clean Si(001)-(2×1) surface, band of the scissor of SiH2 bonded to two Si (mixed with the scissor of SiH2 bonded to Si; one mode per cell) at the reacting site after the step Si2H6(g) → Si2H5* + H* (at the two atoms of one dimer (bare Si and bare Si)), 2.4 nm² per periodic cell by rev-vdW-DF2 (remark: not checked against measurements; the product may have lower forms) => integrated IR absorption intensity per cell, polarised along the surface normal 41 km/mol
alpha-cristobalite SiO2 (101) surface carrying 4.9 × 10¹⁴ single silanols/cm², band of the umbrella of CH3 bonded to Si (mixed with the rock of CH3 bonded to N; 2 modes per cell) at the reacting site after the step O-H* + SiMe2(NMe2)2 → O-SiMe2(NMe2)* + HNMe2, 1.6 nm² per periodic cell by PBEsol (remark: not checked against measurements; the product may have lower forms; rough, from few k-points) => total in-plane IR intensity per cell (both components added) 65 km/mol